{"formula": "Mg substituting for Al at the Σ3 (112)[1-10] symmetric tilt grain boundary in CsCl-type NiAl", "case": "substituting for Al 3.6 Å from the boundary plane, one solute atom per 0.80 nm²", "xc": "DFT-r2SCAN", "remark": "not checked against measurements", "solute binding energy relative to a substitutional site in bulk NiAl, negative if bound [eV]": 0.01}